Computed values

r²SCAN ΔSCF on r²SCAN+rVV10 geometries run on clean monoclinic HfO2(001) surface, surface Hf atom (bonded to 5 O, and to F of the adsorbate; 0.9 Å below the adsorbate-free surface's top heavy atom) beside intact adsorbed CHF3, adsorbate coverage of 0.95 per nm² (remark: its lab check passed, but had no case like this; the surface is metastable, as it has a lower form; its calibration, in a metal, may not carry over; a bond of the surface opens; less sure for a transition metal in a compound) finished: Hf 4f7/2 core ionization energy (relative to the vacuum level of the surface with no adsorbate, calibrated using one experimental peak) = 22.02 eV